First-principles data

Task: estimate the r²SCAN+D3(BJ)+SOC result for a (110)-oriented surface of NbRu$_3$Ge$_2$ (space group #123) (6.3 Å film).
Answer: density of states within about 0.2 eV of the Fermi level 0.460 states/eV per atom

Q: What does GGA-PBEsol give for a (110)-oriented surface of Hf$_2$NbGa (space group #123) (4.9 Å film)?
A: The surface energy is 1.94 J/m2.

Q: What does vdW-DF3-opt1 give for Ge$_2$SnCl$_7$F (space group #8) (remark: doubtful: it includes the strain energy of another functional's geometry)?
A: The energy of mixing from Ge2SnF8 and Ge2SnCl8 in the C2/m structure is 12.68 meV/atom.

Task: estimate the r²SCAN result for aluminum replacing indium in D019 Ti$_3$In (space group #194) (1 in 6).
Answer: lattice constant a 5.874 Å, lattice constant c 4.751 Å, mean distance from the doped site to its 12 nearest neighbours 2.880 Å and change in volume per atom -1.318 %